Simulation summary

| crystal | space group | method | result |
|---|---|---|---|
| Bi1 Ru1 Te1 | P21/c | r2SCAN+rVV10 | V/N 23.4 A^3/atom |
| In2 Pd1(211) surface | Fm-3m | r2SCAN | surface energy γ 0.94 J m⁻² |